Lu2TaNbO8 (I-4)
functional: BLYP
energy of formation: -3.38 eV/atom

Ag2GeTe4Zn (No. 121)
functional: DFT-PBEsol
elastic constant C33: 64.62 GPa
elastic constant C44: 22.56 GPa
Poisson's ratio (Hill average): 0.356
longitudinal speed of sound in a polycrystal: 3.396 km/s
transverse speed of sound in a polycrystal: 1.604 km/s
elastic Debye temperature: 173.4 K

AlMg2Zn3 (No. 166), +0.8% biaxial strain in the (0001) plane
functional: DFT-r2SCAN
strain normal to the (0001) plane: -0.625 %

CoSiTi (No. 129), at 10 GPa
functional: DFT (LDA)
volume: 12.1 Å³/atom

Ca2Au2Ga (C2/m)
functional: r2SCAN+D4+SOC
density of states within about 0.4 eV of the Fermi level: 0.443 states/eV per atom

Ca4GeS5 (No. 79)
functional: DFT-PBEsol
calculated smallest direct gap: 2.382 eV

ordered Cd0.5Hg0.5C2N2S2 (No. 82)
functional: OFR2
volume: 19.0 Å³/atom

MgB2O4 (Cccm)
functional: DFT-r2SCAN
energy of formation: -2.56 eV/atom

CaMnS2O8 (C2/m), on the lattice of CaCoS2O8
functional: DFT-r2SCAN
remark: without LO-TO splitting
top optical phonon: 1253 cm-1

osmium monoboride (No. 109)
functional: DFT-PBEsol
volume: 10.3 Å³/atom

LaSc2In2N5 (Imm2)
functional: PET-OMat-S (machine-learned potential)
volume: 13.6 Å³/atom

ordered BiSbS0.5Se0.5Te2 (No. 8)
functional: rVV10
bulk modulus: 37 GPa